First-principles data

Q: What does r2SCAN give for a Ba-on-Al substitution (Ba_Al) in ordered In₀.₅Al₀.₅P (P4̄m2, no. 115)?
A: The shortest Ba–P bond length, q = +2 is 3.01 Å, the displacement of Ba from the lattice site in charge state +2 is 0.87 Å, the shortest Ba–P bond length, q = 0 is 2.89 Å, the displacement of Ba from the lattice site in charge state 0 is 0.67 Å, the shortest Ba–P bond length, q = -1 is 2.95 Å and the displacement of Ba from the lattice site in charge state -1 is 0.63 Å.

Q: What does rev-vdW-DF2 give for RhF6 adsorbed on Rh(111) precovered with 15.9 Zn per nm² (1.01 nm² cell) (remark: this method missed its lab check on clean surfaces; it may split as it lands; it binds differently on the clean surface)?
A: The adsorption energy relative to that on the clean surface (positive = destabilized) is -1.15 eV.

Q: What does r²SCAN+rVV10 give for the band of the antisymmetric Ge-H stretch of GeH3 bonded to Si (4 modes per cell) at the reacting site after the step Ge2H6(g) → GeH3* + GeH3* (at two neighbouring top atoms (bare Si and bare Si)) on H/Si(111) (H-capped everywhere but the reacting site) (1.2 nm² per periodic cell) (remark: not checked against measurements; the product may have lower forms)?
A: The infrared intensity I⊥ (per cell, field perpendicular to the surface plane) is 1.6 km/mol.

Task: estimate the HISS result for V_O–H complex near the a-SiO₂/a-InGaZnO₄ interface (a-InGaZnO₄ side of interface 2, d = 3.1 Å) (remark: one site in one model; a metastable level in HSE06; the glass itself may hold the carrier; the passivant doesn't stay bonded at the defect; an unsure charge correction; its depth differs with its charge; the same calculation in HSE06 missed its lab check).
Answer: thermodynamic charge-state transition energy (+3/+2) measured from the valence band top of amorphous InGaZnO₄ 3.06 eV

Task: estimate the LAK ΔSCF on r²SCAN geometries result for an O atom (of a hydroxyl; neighbours In at 2.22 Å (which has 6 O), In at 2.23 Å (6 O); H at 0.968 Å; 0.97 Å from the defect) at interstitial H (charge -1; as a hydroxyl; nearest metals In at 2.5 Å, In at 2.6 Å, In at 2.8 Å, In at 2.9 Å and In at 3.3 Å) in amorphous In-Zn-O with In:Zn = 1:2 (remark: a learned potential made the glass; metals trap two of the electrons, and in HSE06 such forms are almost never as stable as charge +1; includes a lasting rearrangement of the glass; without the cell's charged background, about 0.2 eV higher per unit of positive charge).
Answer: O 1s core-level binding energy shift relative to the O average in the defect-free film 1.65 eV

Task: estimate the ωB97M-V//ωB97X-D3(BJ) result for an intermediate of the gas-phase ligand exchange PtH2(MeCp)(CH3) + AlH3 → PtH3(MeCp) + AlH2(CH3) (S = 0, new bonds formed and old bonds not yet broken) (remark: not checked against measurements).
Answer: relative enthalpy at 298 K (vs. separated reactants) -20.1 kJ/mol

Task: estimate the r²SCAN with a full core hole result for an O atom (neighbours Ga at 1.78 Å (which has 5 O), Ga at 1.78 Å (4 O); 3.88 Å from the defect) at an O vacancy (charge 0; the missing O was bonded to 2 In and 2 Ga; nearest metals Ga at 1.0 Å, Ga at 2.2 Å, In at 2.2 Å, In at 2.8 Å and Ga at 3.2 Å) in amorphous In-Ga oxide (In:Ga = 1:5) (remark: such values missed their lab check; a learned potential made the glass).
Answer: oxygen K-edge absorption threshold shift ΔE relative to the same atom in the absence of the defect -1.29 eV and O K-edge absorption centroid shift relative to the same atom without the defect -0.24 eV

Task: estimate the r2SCAN result for a Ca-on-Rh substitution (Ca_Rh) in rhodium aluminide (Pm3̄m, no. 221).
Answer: QTAIM atomic charge q(Ca) 1.06 e, local magnetic moment on Ca 0 μ_B, relaxation volume 13.2 Å³, minimum Ca-Al distance 2.73 Å and minimum Ca-Rh distance 2.98 Å

Task: estimate the r2SCAN result for a W-on-Hf substitution neighboring a missing Zr atom (W_Hf–v_Zr) in ordered Hf₀.₅Zr₀.₅O₂ (Pc, no. 7) (polar orthorhombic phase, Hf and Zr in alternate (001) planes, charge 0, atom: O with 1 O at 1.49 Å and 1 Hf at 2.11 Å, 1.7 Å from the defect).
Answer: O Bader charge q (ground state) -0.62 e and Δq_Bader(O) relative to the pristine bulk 0.70 e

Task: estimate the LAK on r²SCAN geometries result for Zn-site-doped ZnTe (F-43m) with 2.8×10²⁰ Al atoms per cm³ (1.56% of that sublattice) (ordered neutral dopants, r2SCAN+rVV10 lattice parameters of the pristine host, spin-orbit coupling neglected) (remark: the same calculation in HSE06 missed its lab check).
Answer: calculated band-gap change ΔEg for jellium electron doping of the pure host to the same carrier concentration -0.003 eV

Q: What does HSE06 give for a B-on-Nb substitution (B_Nb) in ferroelectric lithium niobate (remark: the carriers may be the host's own; a charge may not be stable)?
A: The highest stable charge state is 4 e.

Task: estimate the r²SCAN+rVV10 result for a free-standing (111) film of 6 cation layers cut from polar orthorhombic (Pca21) HfO2 (polar axis c, with 1 × (OH⁻ added on the positive face and H⁺ added on the negative face), doped with 2 Al for Hf and 1 O vacancy per 45 Å² cell, dopants in the outermost cation layer at the polarization's positive face) (remark: not checked against measurements; includes a lasting rearrangement of the host; sensitive to the arrangement of H; the k-mesh can miss a band edge).
Answer: ionization potential of the positively poled surface 6.92 eV, ionisation energy at the polarisation's negative face 6.08 eV, electron affinity of the positive polar surface 2.41 eV, depth of the conduction band minimum below the vacuum level of the negative polar face 1.56 eV and calculated energy band gap (counting any surface states) 4.51 eV